Simulation summary

[HSE06+D3] PtSSe in Cm, 2D sheet, 1 ML (remark: doubtful): VBM depth below vacuum = 6.25 eV
[HSE06 hybrid DFT] Sr2CuGaO3S in P4/nmm, (100) surface, 7.7 Å film: VBM depth below vacuum = 3.92 eV
[DFT-LDA] arsenic dioxide in Pnma, 2D sheet, 2 ML: VBM depth below vacuum = 8.47 eV
[GGA-PBEsol] Ca2RuH6 (111) surface in Fm-3m, film 4.1 angstroms in thickness: VBM depth below vacuum = 3.89 eV